DFT results

Compound & Space group & Functional & Result \\
\hline
La$_2$ZnP & Cmcm & r²SCAN+rVV10 & V$_{zz}$(Zn) 5.29 ×10²¹ V/m²; EFG asymmetry (Zn) 0.52; magnitude of the Zn quadrupole coupling constant 15.6 MHz; highest nuclear quadrupole resonance frequency of zinc 4.47 MHz; V$_{zz}$(P) -0.25 ×10²¹ V/m²; EFG asymmetry (P) 0.96 \\
Pt3CuBe2 & P4/mmm & r²SCAN & avg. Bader vol. (Pt) 19.3 Å³; avg. Bader vol. (Cu) 10.4 Å³; avg. Bader vol. (Be) 1.9 Å³ \\
Gd$_3$ReO$_8$ & P2$_1$/c & r²SCAN & magnitude of the Gd spin magnetic moment with spin-orbit coupling 6.82 Bohr magnetons \\
ordered LaNiSb$_{0.5}$As$_{0.5}$ & P$\bar{6}$m2 & HSE & theoretical band gap 0.00 eV \\